Simulation summary

- ordered W0.5Mo0.5O3 in P4mm, tetragonal, F_O defect (next to 1 Mo), 1 of 24 replaced: DFT-PBE (remark: doubtful) net spin magnetic moment per cell 0.000 μ_B, maximum spin magnetic moment on a single atom 0.000 μ_B
- 2H-WSe2 in P63/mmc, Cl substituting for Se, 1 in 16: DFT-PBE (remark: doubtful: the cell may not be fully relaxed) net spin magnetic moment per cell 0.005 μ_B, maximum spin magnetic moment on a single atom 0.001 μ_B
- 2H-MoS2 in P63/mmc, neutral Mo vacancy, 24-atom cell: vdW-DF-C09 (remark: doubtful: the moment doesn't fit the electron count, so bands are partly filled on this k-mesh) net spin magnetic moment per cell 1.862 μ_B, maximum spin magnetic moment on a single atom 0.256 μ_B
- ordered AlSb0.25As0.75 in P-42m, tetragonal, Al_As⁰ defect (site 2 of 2), biaxial ε_∥ = +1.5% on (001), 64 atoms/cell: DFT (LDA) (remark: doubtful: the moment doesn't fit the electron count, so bands are partly filled on this k-mesh) net spin magnetic moment per cell 1.766 μ_B, maximum spin magnetic moment on a single atom 0.117 μ_B